Calculated properties

LAK on r2SCAN geometries run on amorphous InGaZnO4 generated with a cooling rate of 270 K/ps, In atom (bonded to 5 O; to 6 O without the defect; 2.73 Å from the defect) at an O vacancy (charge 0; the missing O was bonded to 2 In, 1 Ga and 1 Zn; nearest metals Zn at 1.8 Å, In at 1.9 Å, In at 2.7 Å, Ga at 3.3 Å and Ga at 3.5 Å) (remark: such values missed their lab check, which had only other elements; a learned potential made the glass; includes a lasting rearrangement of the glass) finished: ¹¹⁵In quadrupolar coupling constant C_Q = -139 MHz